m-ZrO₂, Al-on-Zr substitution adjacent to a Ge-on-Zr substitution, most stable configuration of each charge state / r²SCAN (remark: not checked against measurements) / defect relaxation volume in charge state -1 at EF = E_VBM -3.3 Å3 / relaxation volume in charge state -1 with the Fermi level at the conduction band minimum -3.4 Å3 / change in formation energy per unit tensile biaxial strain in the (001) plane for charge state -1 with the Fermi level at the valence band maximum 290 meV/% / formation energy change per unit tensile strain under [100] uniaxial stress, q = -1, EF at the valence band maximum 0 meV/%
4H-SiC, B-on-C substitution adjacent to a Ge-on-Si substitution, most stable configuration of each charge state / DD-r2SCAN (remark: not checked against measurements) / relaxation volume in charge state 0 7.5 Å3 / biaxial strain coefficient of the formation energy, (001) plane, tensile strain positive, charge state q = 0 -157 meV/% / rate of change of the formation energy with uniaxial-stress tensile strain along [100], q = 0, lowest value over orientations -95 meV/% / highest slope of formation energy vs. tensile strain among defect orientations, uniaxial stress along [100], charge 0 -1 meV/%
theta-Al₂O₃ in C2/m, Hf-on-Al substitution adjacent to a vacant Al site, most stable configuration of each charge state / HSE06 (remark: the spin is unsure; not checked against measurements) / relaxation volume in charge state 0 6.8 Å3
AlN, Ge-on-Al substitution adjacent to a Ge-on-Al substitution, most stable configuration of each charge state / r²SCAN (remark: the pair may not be bound; not checked against measurements) / defect relaxation volume in charge state +2 at EF = E_VBM 2.2 Å3 / relaxation volume in charge state +2 with the Fermi level at the conduction band minimum 15.6 Å3 / change in formation energy per unit tensile biaxial strain in the (001) plane for charge state +2 with the Fermi level at the valence band maximum 179 meV/% / formation energy change per unit tensile strain under [100] uniaxial stress, q = +2, EF at the valence band maximum 64 meV/%
HfSiO₄ in I4₁/amd, Si antisite on the Hf site adjacent to H at an interstitial site, most stable configuration of each charge state / r²SCAN (remark: not checked against measurements) / defect relaxation volume in charge state +2 at EF = E_VBM -4.4 Å3 / relaxation volume in charge state +2 with the Fermi level at the conduction band minimum 3.5 Å3
cubic Y2O3 in Ia-3, Ge on Y's site next to interstitial O, in its lowest form at each charge / HSE06 (remark: not checked against measurements) / defect relaxation volume in charge state +1 at EF = E_VBM -5.1 Å3 / relaxation volume in charge state +1 with the Fermi level at the conduction band minimum -0.5 Å3 / biaxial strain coefficient of the defect formation energy ((001) plane, tensile positive), lowest value over all orientations, charge state +1, Fermi energy at the valence-band edge 27 meV/% / maximum dE_f/dε over defect orientations for biaxial tensile strain in the (001) plane, q = +1, EF at the VBM 61 meV/% / dE_f/dε for uniaxial stress ∥ [110] (ε > 0 in tension, q = +1, EF = E_VBM, min. over orientations) -18 meV/% / maximum strain derivative of the defect formation energy over orientations, uniaxial tension along [110], charge state +1, Fermi level at the VBM 51 meV/%
HfZrO4 in Pc, Al on Hf's site next to W on Hf's site, an ordered alloy, in its lowest form at each charge / HSE06 (remark: not checked against measurements) / relaxation volume in charge state 0 -7.1 Å3
m-HfO₂, Nb-on-Hf substitution adjacent to a vacant O site, most stable configuration of each charge state / DD-r2SCAN (remark: not checked against measurements) / defect relaxation volume in charge state -1 at EF = E_VBM 1.4 Å3 / relaxation volume in charge state -1 with the Fermi level at the conduction band minimum 0.2 Å3
cubic BAs in F-43m, Si on B's site next to Si on B's site, in its lowest form at each charge / HSE06 (remark: not checked against measurements) / relaxation volume in charge state 0 25.7 Å3 / biaxial strain coefficient of the defect formation energy ((001) plane, tensile positive), lowest value over all orientations, charge state 0 -394 meV/% / maximum dE_f/dε over defect orientations for biaxial tensile strain in the (001) plane, charge state 0 -279 meV/% / rate of change of the formation energy with uniaxial-stress tensile strain along [110], q = 0, lowest value over orientations -197 meV/% / highest slope of formation energy vs. tensile strain among defect orientations, uniaxial stress along [110], charge 0 -77 meV/%